{"compound": "Au₄Ga₃Sn", "space_group": "Pmm2", "method": "r²SCAN", "density of states at the Fermi level [per eV per atom]": 0.28}
{"compound": "LaCoHf₂N₄", "space_group": "Cmcm", "method": "r²SCAN", "density of states at the Fermi level [per eV per atom]": 0.23}
{"compound": "CaAu₄Sn₅", "space_group": "Immm", "method": "r²SCAN", "density of states at the Fermi level [per eV per atom]": 0.39}
{"compound": "SrAu₁₁Zn", "space_group": "C2/m", "method": "r²SCAN", "density of states at the Fermi level [per eV per atom]": 0.27}
{"compound": "VPdAu", "space_group": "C2/c", "method": "r²SCAN", "density of states at the Fermi level [per eV per atom]": 0.53}
{"compound": "Sc₇Te", "space_group": "Cmcm", "method": "r²SCAN", "density of states at the Fermi level [per eV per atom]": 0.97}
{"compound": "Hf₅Ge₃N", "space_group": "P6₃/mcm", "method": "r²SCAN", "density of states at the Fermi level [per eV per atom]": 0.32}
{"compound": "CrFe₃Rh₁₂", "space_group": "P4/mmm", "method": "r²SCAN", "density of states at the Fermi level [per eV per atom]": 0.82}
{"compound": "LaY₃Te₄", "space_group": "Cmmm", "method": "r2SCAN+rVV10", "density of states at the Fermi level [per eV per atom]": 0.59}
{"compound": "La8NiAg2", "space_group": "C2/m", "method": "r²SCAN", "density of states at the Fermi level [per eV per atom]": 0.87}
{"compound": "K₂Cu₂Cl₅", "space_group": "Ima2", "method": "r2SCAN+U+rVV10", "density of states at the Fermi level [per eV per atom]": 0.29}
{"compound": "Ca3Pd4Al4", "space_group": "I-43m", "method": "r²SCAN", "density of states at the Fermi level [per eV per atom]": 0.49}